[r²SCAN-L] Ag₂Au₃Bi₃ (#193), neutral Ag antisite on the Au site (AgAu), 32-atom simulation cell (remark: doubtful: the cells may differ in a second way, such as a distortion that only some of them made, so their differences needn't come from the stated change): density of states within about 0.4 eV of the Fermi energy = 0.355 states/eV per atom
[TASK] monoclinic zinc molybdate, (110)-oriented surface, 7.2 Å thick: electron affinity = 4.94 eV
[HISS+SOC] Cl₂HLa (#160), freestanding sheet, 1L nanosheet: electron affinity = 2.43 eV
[PBEsol] As₃Ba (#14), (100)-oriented surface, 12.9 Å thick: ionisation energy = 3.73 eV
[r2SCAN] MoN₆Nb₂Zr₃ (#187), substitutional O impurity at the N site (ON) (site 2 of 3), O doping level: 4.17%: density of states within about 0.4 eV of the Fermi energy = 0.419 states/eV per atom
[PBEsol] Au₂Ge₂Rh₂SSe₇ (#8): mixing energy relative to AuRhGeS₄ and AuRhGeSe₄ in the Imma structure = 4.883 meV/atom
[BLYP] L12 Fe₃Ge (remark: doubtful): DOS spin polarization near EF = -51.68 %
[r2SCAN] Hg₃SeTe₅Zn₃ (#6), substitutional Cd impurity at the Hg site (CdHg) (site 2 of 3), sublattice concentration 1/6: substitution energy E_sub = -0.74 eV
[MACE-MPA-0 (machine-learned potential)] N₄O₂ScTa₂Y (#8) (remark: doubtful): mixing energy relative to YTaN₂O and ScTaN₂O in the Ima2 structure = 5.817 meV/atom
[HSE06] strontium tellurate (SrTeO₄) (#60), (100)-oriented surface, 8.4 Å thick: theoretical direct band gap = 3.233 eV
[PET-OMat-S (machine-learned potential)] alpha-NbPd₃, substitutional Ge impurity at the Nb site (GeNb), sublattice concentration 1/9: substitution energy E_sub = 0.37 eV
[r²SCAN+rVV10] TiSn3SSe7 (P3m1), N substituting for Se (site 4 of 7), 1 in 28: length of lattice vector a = 3.735 Å, unit-cell parameter c = 24.54 Å, ⟨dNN⟩ (dopant site, 3-fold coordination) = 2.224 Å, volumetric strain based on volume per atom = -0.980 %